{"formula": "In₄GaP₂As₃", "sg": "C2", "xc": "PBEsol", "E_form [eV per atom]": -0.22}
{"formula": "Hf4CrN3", "sg": "P63/mmc", "xc": "PBEsol", "DOS near E_F (about ±0.4 eV) [states/eV per atom]": 0.496, "near-E_F spin polarization [%]": 5.36, "largest on-site spin moment [μB]": 2.386}
{"formula": "theta-Al₂Cu(101)", "sg": "I4/mcm", "case": "9.4 Å thick", "xc": "r2SCAN+D3(BJ)", "work function [eV]": 4.63}
{"formula": "Rb₂InBiBrCl₅", "sg": "P1", "xc": "PET-MAD-S 1.6 (machine-learned potential)", "transverse sound velocity v_t of the polycrystalline aggregate [km s⁻¹]": 1.232, "θ_D from elastic constants [K]": 125.1}
{"formula": "In2GaP3", "sg": "C2/m", "xc": "r2SCAN", "DOS near E_F (about ±0.4 eV) [states/eV per atom]": 0.462}
{"formula": "sodium bismuth niobium oxide NaBi₂NbO₆", "sg": "P2₁/c", "xc": "PBEsol", "bulk modulus B [GPa]": 84}
{"formula": "half-Heusler TiPtGe", "sg": "F-43m", "case": "V substituting for Ge, 25% V", "xc": "PBEsol+SOC", "remark": "doubtful: the moment doesn't fit the electron count, so bands are partly filled on this k-mesh", "total spin magnetic moment of the cell [μB]": 1.476, "largest on-site spin moment [μB]": 1.506, "largest magnitude of the atomic orbital moment μ_L [μB]": 0.054}
{"formula": "tantalum tungsten selenide Ta₄WSe₁₀", "sg": "Cm", "case": "freestanding sheet, 2-layer-thick film", "xc": "r2SCAN+SOC", "computed electronic band gap [eV]": 0.00}
{"formula": "lanthanum manganese aluminum carbide LaMn₂Al₂C", "sg": "P4/mmm", "case": "neutral point defect V_La, 24-atom supercell, referenced to the pure elements", "xc": "MACE-MPA-0 (machine-learned potential)", "formation energy [eV]": 3.24}
{"formula": "YRuCo2Ga4", "sg": "R-3m", "case": "Sn substituting for Ga (13-fold site), 1 in 16", "xc": "HISS", "DOS near E_F (about ±0.4 eV) [states/eV per atom]": 0.302}
{"formula": "TiNb₅Mo₆ intermetallic", "sg": "Immm", "case": "(001) surface plane, 13.5 Å thick", "xc": "r2SCAN", "surface energy [J/m2]": 2.66}
{"formula": "Li6P2Te7Se", "sg": "Pm", "xc": "BLYP", "CBM effective mass [m_0]": 0.78}